formula; symmetry; case; functional; remark; result
(30-34) twin boundary in WC-type WC; -; -; r²SCAN; a lower structure may exist; "minimum C–C separation 2.60 Å; minimum C-W internuclear distance 2.06 Å; minimum W–W separation 2.63 Å"
C; Fd-3m; under a constant hydrostatic tension of 2 GPa, in tension along [100], other stresses relaxed, stress and strain counted from the hydrostatic state; r²SCAN; -; "shortest C–C bond length at peak stress among bonds present in the unstrained crystal 1.79 Å; length of the longest original C–C bond at the stress maximum 1.79 Å"